DFT (PBEsol) gives rutile (TiO$_{2}$) (ε$_{biax}$ = -0.5% in the (001) plane) (remark: doubtful) a static dielectric constant of 346. Measurements on unstrained TiO2 (rutile, P42/mnm) find a static permittivity of 100 (ceramic). DFT (PBEsol) gives trigonal ScAlN$_{2}$ (P3m1) a static dielectric constant of 12.